Simulation summary

Si3N4(0001) (β phase, NH2: 6.0 nm⁻², NH: 6.0 nm⁻²), O atom (bonded to H and C; accepting an H bond from N, donating an H bond to O) of intact adsorbed hexafluoroacetylacetone (enol), adsorbed at an areal density of 0.67/nm²
functional: r2SCAN+rVV10
remark: at best metastable, as a reacted form is lower
O-H bond distance: 1.04 Å
O-C bond distance: 1.37 Å
H···acceptor distance of the hydrogen bond accepted from N: 2.26 Å
r(H···O) as hydrogen-bond donor: 1.47 Å
z coordinate relative to the highest non-hydrogen atom of the slab without adsorbate: 1.7 Å

bare Cu(111) surface, O atom (bonded to H and C; donating an H bond to O) of intact adsorbed acetylacetone (enol), adsorbed at an areal density of 1.14/nm²
functional: r2SCAN+rVV10
O-H bond distance: 1.02 Å
O-C bond distance: 1.32 Å
r(H···O) as hydrogen-bond donor: 1.57 Å
z coordinate relative to the highest non-hydrogen atom of the slab without adsorbate: 2.7 Å

hydroxylated α-Al2O3(0001) slab carrying 15.3 bridging OH groups per square nanometer of surface, surface O atom (bonded to H and 2 Al, and to B of the adsorbate; donating 2 H bonds to O; 0.1 Å above the adsorbate-free surface's top heavy atom) beside intact adsorbed BH3, adsorbed at an areal density of 0.73/nm²
functional: r2SCAN+rVV10
O-H bond distance: 0.99 Å
min. O-Al bond distance: 1.90 Å
d_max(O–Al): 2.11 Å
O–B(ads) bond length: 1.58 Å
shortest donated H-bond distance d(H···O): 1.98 Å

amorphous InGaZnO4 surface with OH at an areal density of 6.9 nm⁻², surface O atom (bonded to H and Ga, and to In of the adsorbate; 0.8 Å above the adsorbate-free surface's top heavy atom) beside intact adsorbed InCp, adsorbed at an areal density of 0.86/nm²
functional: r2SCAN+rVV10
remark: one small patch, and a learned potential made the glass; the surface is metastable, as it has a lower form; partly dissociated, with a bond stretched by over 18%
O-H bond distance: 0.96 Å
O-Ga bond distance: 1.91 Å
O–In(ads) bond length: 2.23 Å

bare Al(111), O atom (bonded to H, and to 3 Al of the surface) of intact adsorbed OH, coverage 0.91 per nm²
functional: r2SCAN+rVV10
O-H bond distance: 0.97 Å
shortest O–Al_surf bond distance: 2.03 Å
d_max(O–Al) to the surface: 2.05 Å
z coordinate relative to the highest non-hydrogen atom of the slab without adsorbate: 1.1 Å

4H-SiC(0001) surface with each topmost Si atom capped by one H atom, O atom (in OH; bonded to H, and to Si of the surface; donating an H bond to O) of reacted O3 (split into OH (with H from the slab, on Si) and HO2 (with H from the slab, on Si)), adsorbed at an areal density of 1.02/nm²
functional: r2SCAN+rVV10
remark: other products may be lower
O-H bond distance: 0.97 Å
bond length between adsorbate O and surface Si: 1.64 Å
r(H···O) as hydrogen-bond donor: 2.07 Å
z coordinate relative to the highest non-hydrogen atom of the slab without adsorbate: 1.6 Å

α-cristobalite SiO2(101) surface with 4.9 single silanol groups per nm², surface O atom (bonded to H, and to C of the adsorbate; accepting an H bond from O, donating an H bond to O; 0.8 Å above the adsorbate-free surface's top heavy atom) beside reacted C2F4 (turned into C2HF4O (with OH from the slab, on Si)), adsorbed at an areal density of 0.61/nm²
functional: r2SCAN+rVV10
remark: other products may be lower
O-H bond distance: 0.99 Å
O–C(ads) bond length: 1.36 Å
r(H···O) as hydrogen-bond donor: 1.67 Å
H···acceptor distance of the hydrogen bond accepted from O: 2.02 Å

amorphous HfO2 with 6.7 OH per nm², O atom (bonded to H and O, and to Hf of the surface; donating an H bond to O) of intact adsorbed H2O2, coverage 0.84 per nm²
functional: r2SCAN+rVV10
remark: one small patch, and a learned potential made the glass
O-H bond distance: 1.02 Å
O–O bond length: 1.46 Å
bond length between adsorbate O and surface Hf: 2.38 Å
r(H···O) as hydrogen-bond donor: 1.58 Å
z coordinate relative to the highest non-hydrogen atom of the slab without adsorbate: -0.9 Å

hydroxylated monoclinic ZrO2(-111) surface (4.5 bridging OH/nm²), surface O atom (bonded to H and 2 Zr; level with the surface's top heavy atom; one of 3 alike)
functional: r2SCAN+rVV10
O-H bond distance: 0.96 Å
min. O-Zr bond distance: 2.19 Å
d_max(O–Zr): 2.36 Å

bare W(110) surface, O atom (in OH; bonded to H, and to 3 W of the surface; one of 2 alike) of reacted H2O2 (split into 2 × OH (on W)), adsorbed at an areal density of 0.88/nm²
functional: r2SCAN+rVV10
remark: other products may be lower
O-H bond distance: 0.96 Å
shortest O–W_surf bond distance: 2.12 Å
d_max(O–W) to the surface: 2.25 Å
z coordinate relative to the highest non-hydrogen atom of the slab without adsorbate: 1.4 Å

bare RuAl(110), O atom (bonded to H and C, and to Al of the surface; donating an H bond to O) of intact adsorbed acetylacetone (enol), coverage 1.00 per nm²
functional: r2SCAN+rVV10
O-H bond distance: 1.01 Å
O-C bond distance: 1.45 Å
bond length between adsorbate O and surface Al: 2.03 Å
r(H···O) as hydrogen-bond donor: 1.62 Å
z coordinate relative to the highest non-hydrogen atom of the slab without adsorbate: 2.1 Å

Si(100)-(2×1), with one H on each dimer atom, O atom (in CH3O2; bonded to H and C) of reacted HCOOH (turned into CH3O2 (with H from the slab, on Si)), coverage 0.85 per nm²
functional: r2SCAN+rVV10
remark: other products may be lower
O-H bond distance: 0.97 Å
O-C bond distance: 1.40 Å
z coordinate relative to the highest non-hydrogen atom of the slab without adsorbate: 1.6 Å

bare NiAl (110) substrate, O atom (bonded to 2 H, and to Al of the surface) of intact adsorbed H2O, adsorbed at an areal density of 1.08/nm²
functional: r2SCAN+rVV10
O-H bond distance: 0.97 Å
bond length between adsorbate O and surface Al: 2.04 Å
z coordinate relative to the highest non-hydrogen atom of the slab without adsorbate: 2.2 Å

hydroxylated wurtzite ZnO(0001) surface with 5.6 OH per nm² in bridge sites, surface O atom (bonded to H and Zn; accepting an H bond from O; 0.2 Å above the adsorbate-free surface's top heavy atom) beside the adsorbed product of the step O-H* + ZrCl4 → O-ZrCl3* + HCl, adsorbed at an areal density of 0.92/nm²
functional: r2SCAN+rVV10
remark: the slab has an unscreened polarization field; the product may have lower forms
O-H bond distance: 0.96 Å
O-Zn bond distance: 1.95 Å
H···acceptor distance of the hydrogen bond accepted from O: 1.61 Å

bare bixbyite In2O3(111), surface O atom (bonded to H and 3 In; 0.1 Å above the adsorbate-free surface's top heavy atom) beside reacted EtSH (split into C2H5S (on In) and H (on O)), coverage 0.56 per nm²
functional: r2SCAN+rVV10
remark: other products may be lower
O-H bond distance: 0.96 Å
min. O-In bond distance: 2.28 Å
d_max(O–In): 2.33 Å

gaseous propionic acid (EtCOOH), O atom (bonded to H and C), isolated-molecule calculation
functional: r2SCAN+rVV10
O-H bond distance: 0.97 Å
O-C bond distance: 1.36 Å

bare Mo(110) surface, O atom (bonded to H and C, and to Mo of the surface) of intact adsorbed HCOOH, adsorbed at an areal density of 0.89/nm²
functional: r2SCAN+rVV10
O-H bond distance: 0.97 Å
O-C bond distance: 1.46 Å
bond length between adsorbate O and surface Mo: 2.23 Å
z coordinate relative to the highest non-hydrogen atom of the slab without adsorbate: 2.2 Å

Ir(111)-(2×2) with 0.25 ML of O in fcc sites, O atom (bonded to H and C, and to Ir of the surface) of intact adsorbed CF3COOH, adsorbed at an areal density of 0.98/nm²
functional: r2SCAN+rVV10
remark: at best metastable, as a reacted form is lower; a bond of the surface opens
O-H bond distance: 0.97 Å
O-C bond distance: 1.63 Å
bond length between adsorbate O and surface Ir: 2.12 Å
z coordinate relative to the highest non-hydrogen atom of the slab without adsorbate: 0.9 Å

bare TiN(100), O atom (in C5H2F5O2; bonded to H and C, and to Ti of the surface; donating an H bond to O) of reacted hexafluoroacetylacetone (enol) (split into C5H2F5O2 (on Ti) and F (on Ti)), coverage 0.86 per nm²
functional: r2SCAN+rVV10
remark: other products may be lower
O-H bond distance: 1.00 Å
O-C bond distance: 1.38 Å
bond length between adsorbate O and surface Ti: 2.24 Å
r(H···O) as hydrogen-bond donor: 1.64 Å
z coordinate relative to the highest non-hydrogen atom of the slab without adsorbate: 2.1 Å

hydroxylated β-Ga2O3(010) surface with 5.8 terminal and 5.8 bridging OH groups per nm², surface O atom (bonded to H and 2 Ga, and to Hf of the adsorbate; donating an H bond to O; 1.8 Å below the adsorbate-free surface's top heavy atom) beside the adsorbed product of the step O-H* + Hf(NMe2)4 → O-Hf(NMe2)3* + HNMe2, adsorbed at an areal density of 0.73/nm²
functional: r2SCAN+rVV10
remark: the product may have lower forms
O-H bond distance: 0.99 Å
min. O-Ga bond distance: 1.91 Å
d_max(O–Ga): 1.96 Å
O–Hf(ads) bond length: 2.62 Å
r(H···O) as hydrogen-bond donor: 1.69 Å

adsorbate-free cubic-phase TaN(100) with structural distortion, O atom (bonded to H and C, and to Ta of the surface) of intact adsorbed HCOOH, adsorbed at an areal density of 0.65/nm²
functional: r2SCAN+rVV10
remark: the thin slab distorts; the surface is metastable, as it has a lower form; at best metastable, as a reacted form is lower
O-H bond distance: 0.97 Å
O-C bond distance: 1.55 Å
bond length between adsorbate O and surface Ta: 2.23 Å
z coordinate relative to the highest non-hydrogen atom of the slab without adsorbate: 1.6 Å

bare Rh(111), O atom (bonded to H and C, and to Rh of the surface) of intact adsorbed MeOH, coverage 1.01 per nm²
functional: r2SCAN+rVV10
O-H bond distance: 0.97 Å
O-C bond distance: 1.44 Å
bond length between adsorbate O and surface Rh: 2.21 Å
z coordinate relative to the highest non-hydrogen atom of the slab without adsorbate: 2.3 Å

bare MgO (100) substrate, surface O atom (bonded to H and 5 Mg; donating an H bond to F; 0.1 Å above the adsorbate-free surface's top heavy atom) beside reacted HF (split into F (on Mg) and H (on O)), adsorbed at an areal density of 0.71/nm²
functional: r2SCAN+rVV10
remark: other products may be lower
O-H bond distance: 1.04 Å
min. O-Mg bond distance: 2.06 Å
d_max(O–Mg): 2.38 Å
r(H···F) as hydrogen-bond donor: 1.39 Å

bare Ru(0001) surface, O atom (bonded to H and S) of intact adsorbed MeSO3H, adsorbed at an areal density of 0.99/nm²
functional: r2SCAN+rVV10
remark: at best metastable, as a reacted form is lower
O-H bond distance: 1.02 Å
O-S bond distance: 1.56 Å
z coordinate relative to the highest non-hydrogen atom of the slab without adsorbate: 3.1 Å